DFT results

crystal	space group	case	theory	conduction band minimum below the vacuum level [eV]
InGaPAs	R3m	(11-20) surface, 4.1 Å film	DFT (PBEsol)	3.49